Within RPBE//r2SCAN+rVV10, the reaction SiH3CH3(g) → SiH2CH3* + H* (dissociative adsorption) at the two atoms of one dimer (bare Si and bare Si) on clean Si(001)-2x1, one subsurface Ge just under the site (periodic surface cell, 2.36 nm²) (remark: r2SCAN+rVV10 missed its lab check on barriers) is found to have an activation barrier (from the adsorbed state) of 0.21 eV, a transition-state energy (relative to the separated reactants) of 0.28 eV, a reverse barrier of 1.95 eV and an overall barrier (largest rise from any state to a later one) of 0.28 eV.

A Zn atom (bonded to 5 O; to 4 O without the defect; 1.73 Å from the defect) at an O vacancy (charge +2; the missing O was bonded to 4 Zn; nearest metals Zn at 1.7 Å, Zn at 2.1 Å, Zn at 2.9 Å, Zn at 2.9 Å and Zn at 3.0 Å) in amorphous indium zinc oxide with an atomic In:Zn ratio of 1:5 was studied in r2SCAN (remark: such values missed their lab check; a learned potential made the glass), where its quadrupole coupling C_Q of ⁶⁷Zn equals 9.0 MHz and its field-gradient asymmetry η equals 0.40.